DFT results

Ti3Se4 in P6_3/m, No. 176, Ga_Ti center, 8.33% Ga-doped
functional: WC
density of states within about 0.4 eV of the Fermi level: 0.697 states/eV per atom